Calculated properties

Crystal & Symmetry & Case & Theory & Remark & Result \\
\hline
α-cristobalite SiO2(101) with 4.9 F per nm² & - & ligand transfer F* + HfCl4 → Cl* + HfFCl3, which hands Cl to a top Si atom (originally bonded to 3 O and 1 F), 1.63 nm² cell & r2SCAN+rVV10 & - & difference in zero-point energy between the transition state and the adsorbed state (TS minus adsorbed) -0.01 eV; ZPE correction to the transition-state energy (vs. separated reactants) 0.00 eV; ZPE correction to the adsorption energy before reaction 0.01 eV; zero-point vibrational energy correction to the overall reaction energy, separated reactants to separated products -0.02 eV \\
wurtzite aluminum nitride & - & magnesium–hafnium complex (Mg_Al–Hf_Al), charge +1, spin 1/2, about Cs symmetry, nucleus: N with 4 Al at 1.89 to 1.90 Å, 2.89 Å from the atom with the most spin, mean of 2 alike & HSE06 & - & ¹⁴N isotropic hyperfine coupling constant 2.56 MHz; ¹⁴N anisotropic hyperfine constant b (A∥ = a + 2b) 3.33 MHz; quadrupolar coupling constant CQ for nitrogen-14 0.40 MHz; asymmetry of the EFG tensor 0.25; ∫(ρ↑ − ρ↓) dV over the atom's Voronoi cell 0.059 electrons; spin-up minus spin-down s occupation in the atom's PAW sphere 0.002 electrons \\
zinc-blende BP & F-43m & Y on B's site, charge +2, Y relaxed off the site, no free-carrier scattering, 1e20 defects/cm³ & r2SCAN + T-matrix and Boltzmann transport & this method missed its lab check on dopants that give free carriers; rough, as its electronic state depends on the k-points; rough, as an atom is too loosely held to be harmonic; sensitive to a small gap between the defect's levels; its structure depends on the supercell's size & phononic thermal conductivity kph at 200 K 121 W/(m K); phononic thermal conductivity kph at 400 K 82.1 W/(m K); phononic thermal conductivity kph at 600 K 65.3 W/(m K) \\
initially bare α-Al2O3(1-102), after replacing 4.1 O per nm² by S & - & reaction O(surface) + H2S(g) → S(surface) + H2O(g), surface unit cell of 1.22 nm² & RPA@PBEsol//r2SCAN+rVV10 & not checked against measurements & average ΔE of reaction over the coverage range from zero to the present coverage 0.76 eV \\
bare Ru(0001) & - & C atom (bonded to 3 H and C; one of 4 alike) of intact adsorbed SiH2(NEt2)2, coverage 0.63 per nm² & RPBE ΔSCF on r2SCAN+rVV10 geometries & not checked against measurements; at best metastable, as a reacted form is lower & core-level C 1s binding-energy shift (relative to C bonded to 3 H and C in gaseous SiH2(NEt2)2, after adding the adsorbate-free surface's work function) -1.10 eV \\
polar orthorhombic (Pca21) HfO2 with Si on 6.25% of the cation sites and Ti on 6.25% of the cation sites & - & stress-free, Hf28Si2Ti2O64 SQS supercell, one configuration & r2SCAN+rVV10 & the polar phase is strongly distorted & volume per cation site 33.05 Å^3; mean polar shift of the anions from ideal fluorite positions 0.156 angstrom \\
[Hf(C2H4NO2)2(OH)3]⁻ in aqueous solution & - & pentagonal bipyramidal, singlet, ligand bound by 2 amine N and 2 carboxyl O; ligand, in any protonation state: glycinate & B3LYP-D4/C-PCM with 12 explicit outer waters & - & dav(Hf–O_carboxyl) 2.231 angstrom; average Hf–N(amine) bond length 2.384 angstrom; average Hf–OH bond length 2.082 angstrom; hydrogen-bond number NHB (donor: solute, acceptor: outer waters) 3; hydrogen-bond number NHB (donor: outer waters, acceptor: solute) 9 \\
octafluorocyclobutane adsorbed on fluorinated rutile TiO2(110), with 5.2 terminal F and 5.2 bridging F per nm² & - & coverage 0.87 per nm², intact & rev-vdW-DF2//r2SCAN+rVV10 & not checked against measurements; depends on the slab's thickness; the surface is metastable, as it has a lower form & binding energy to the surface (negative if bound) -0.27 eV \\
the reactant complex of the gas-phase protolysis Ta(N(CH3)2)5 + H2O2 → Ta(N(CH3)2)4(OOH) + HN(CH3)2 & - & singlet & ωB97X-D3(BJ) & - & H–N distance (bond formed in the reaction) 1.73 angstrom; H-N Mayer bond order (bond formed by the reaction) 0.10 \\
hexagonal lanthanum(III) oxide & - & cobalt substitutional on lanthanum, total spin moment of 2 μB in the -2 charge state and 1 μB in the -3 charge state & r²SCAN & it has rearranged away from the named sites; the host itself traps this carrier about as well; this method missed its lab check & charge-state transition level (−3/−2) referenced to the VBM 4.12 eV; charge-state transition level (−3/−2) under the CBM 0.11 eV \\
amorphous In-Ga mixed oxide with a molar In-to-Ga ratio of 1:2 & - & O atom (bonded to 2 In and 1 Ga; 3.79 Å from the defect) at an O vacancy holding one H (charge +1; as H on metal; the missing O was bonded to 3 Ga; nearest metals Ga at 1.6 Å, Ga at 2.8 Å, Ga at 2.9 Å, In at 3.1 Å and Ga at 3.5 Å) & r²SCAN & not checked against measurements; a learned potential made the glass; without the cell's charged background, about 0.2 eV higher per unit of positive charge; with the core hole its sign may differ & initial-state O 1s core-level shift (CLS) from the mean O binding energy in the defect-free film -0.21 eV; initial-state contribution to the O 1s binding energy shift, referenced to the same atom with no defect present -0.05 eV \\
baddeleyite-type hafnium dioxide & - & nitrogen–lanthanum complex (N_O–La_Hf), charge -1, spin 1/2, on the O site with 4 Hf at a mean 2.20 Å, about C1 symmetry, nucleus: Hf with 6 O at 2.04 to 2.32 Å and 1 N at 2.17 Å, 2.17 Å from the atom with the most spin & HSE06 & this charge is never the stable one; the isotropic part lacks core polarization & Hf-177 isotropic HFCC -19.6 MHz; ¹⁷⁷Hf anisotropic hyperfine parameter b (A∥ = a + 2b) -0.91 MHz \\